[r2SCAN+rVV10] Ga5 V2(201) surface (space group P4/mbm, #127): surface energy γ = 1.78 J/m^2
[r²SCAN] ordered ZnSe0.5S0.5(102) surface (space group I-42d, #122): surface energy γ = 0.48 J/m^2
[r²SCAN] As1 O6 Pr3(110) surface (space group Cmc21, #36) (remark: perhaps lowered by a distortion): surface energy γ = 0.89 J/m^2
[r²SCAN] Au8 Ba3 Pt7(11-20) surface (space group P-62m, #189): surface energy γ = 1.19 J/m^2
[r2SCAN+rVV10] Tl6Cd2Br3Cl7 (space group Cm), (021) surface: surface energy γ = 0.29 J/m^2
[r²SCAN] LaTiSbO6 (space group P312), (2-1-12) surface: surface energy γ = 1.03 J/m^2
[r²SCAN] B2 Ca3 N4(110) surface (space group I213, #199): surface energy γ = 0.85 J/m^2
[r²SCAN] half-Heusler MnIrSb(210) surface: surface energy γ = 1.53 J/m^2